{"compound": "Ba3BN3", "space_group": "P4/mmm", "method": "r²SCAN", "E(VB) − E(VB−1) [eV]": 0.00}
{"compound": "CaAuGa", "space_group": "P-6m2", "method": "r²SCAN", "plasma energy [eV]": 5.76, "√⟨v_F²⟩ [×10⁵ m/s]": 8.15, "ρ0λ product [×10⁻¹⁶ Ω m²]": 12.7, "ħω_p,min [eV]": 5.74, "largest principal value of ωp [eV]": 5.79, "resistivity–mean free path product along the best axis [×10⁻¹⁶ Ω m²]": 12.6}